formula & symmetry & system & method & result \\
\hline
Cu6InGe & Pmm2 & - & r2SCAN+rVV10 & work of adhesion to Zn(0001) by r2SCAN+rVV10 2.07 J/m²; wetting ratio with Zn(0001) by r2SCAN+rVV10 1.736 \\
Fe5Ni & P-3m1 & partner: Zn(0001), face: (1 1 0) & r2SCAN+rVV10 & work of adhesion to Zn(0001) by r2SCAN+rVV10 3.18 J/m² \\
tetragonal Ni2N & No. 123 & - & r2SCAN+rVV10 & work of adhesion to Zn(0001) by r2SCAN+rVV10 1.86 J/m² \\
V6Ga2N & P-3m1 & partner: Zn(0001), face: (0 0 1) & r2SCAN+rVV10 & work of adhesion to Zn(0001) by r2SCAN+rVV10 3.23 J/m² \\
trigonal Mn4FeGe3 & No. 162 & - & r2SCAN+rVV10 & work of adhesion to Zn(0001) by r2SCAN+rVV10 1.82 J/m² \\
Ti3AlC2 & P63/mmc & - & r2SCAN+rVV10 & work of adhesion to Zn(0001) by r2SCAN+rVV10 3.32 J/m²; wetting ratio with Zn(0001) by r2SCAN+rVV10 2.791 \\
Ti2CN & R-3m & - & r2SCAN+rVV10 & work of adhesion to Zn(0001) by r2SCAN+rVV10 1.19 J/m²; energy of the interface with Zn(0001) by r2SCAN+rVV10 1.30 J/m²; wetting ratio with Zn(0001) by r2SCAN+rVV10 1.00 \\
Ag7Sn & Fm-3m & - & r2SCAN+rVV10 & work of adhesion to Zn(0001) by r2SCAN+rVV10 1.78 J/m²; wetting ratio with Zn(0001) by r2SCAN+rVV10 1.498 \\